Computed values

CaS4W (I4_1/a, #88) was studied in HSE, where its lowest photon energy hν with α ≥ 10 μm⁻¹ equals 2.460 eV, its reflectance at 589 nm equals 27.46 %, its n at 589 nm equals 3.201, its optical extinction coefficient at a wavelength of 589 nm equals 0.046, its n at 193 nm equals 2.164 and its optical extinction coefficient at a wavelength of 193 nm equals 1.512.